* rhombohedral Sr2HfZrN4 in R-3m, temperature: 300: Boltzmann equation in r2SCAN κ_l,avg (300 K, phonon BTE, r2SCAN) 4.87 W m-1 K-1, minimum principal component of κ_ph(300 K) from the BTE at the r²SCAN level 3.81 W m-1 K-1, ratio of κ_L in the most conductive direction to that in the least conductive at 300 K (Boltzmann transport, r²SCAN) 1.42, mean ratio of phonon line width to phonon frequency at 300 K (DFT-BTE, r2SCAN) 4.44 %, fractional contribution of intermode tunnelling to κ_ph at T = 300 K from the phonon Boltzmann equation in r2SCAN 8.88 %